Computed values

r²SCAN+U gives the neutral point defect V$_\text{O}$ in Ruddlesden-Popper Sr$_{3}$Fe$_{2}$O$_{6}$ a change of the net moment by a vacancy of 0.00 μB.
DFT (r2SCAN) gives the neutral point defect V$_\text{Se}$ in silicon monoselenide [No. 36] a change of the net moment by a vacancy of 0.00 μB.
DFT (r2SCAN) predicts that the neutral point defect V$_\text{Mn}$ in MnCoAl$_{5}$ [No. 123] has a change of the net moment by a vacancy of -4.04 μB.
DFT (r2SCAN) gives a neutral Ca vacancy in Ca6Pt5 [Immm] a change of the net moment by a vacancy of 0.00 μB.
DFT (r2SCAN) gives the neutral point defect V$_\text{O}$ in cubic double perovskite Ba$_{2}$ZnReO$_{6}$ a change of the net moment by a vacancy of 2 μB.
DFT (r2SCAN) gives the neutral point defect V$_\text{S}$ in zinc thiogallate [No. 111] a change of the net moment by a vacancy of 0.00 μB.
DFT (r2SCAN) predicts that the neutral point defect V$_\text{Zn}$ in ordered Cd$_{0.5}$Zn$_{0.5}$Te [No. 122] has a change of the net moment by a vacancy of 0.00 μB.
DFT (r2SCAN) predicts that a neutral N vacancy in Sc2ZrN [Immm] has a change of the net moment by a vacancy of 0.00 μB.